* Mo(NMe2)4 adsorbed on amorphous SiO2 with 4.1 OH per nm², non-dissociative adsorption, θ = 0.69 nm⁻²: r²SCAN+rVV10 (remark: this method missed its lab check; one small patch, and a learned potential made the glass; the surface is metastable, as it has a lower form; at best metastable, as a reacted form is lower in r2SCAN+rVV10) ΔE_ads (negative means binding) -1.38 eV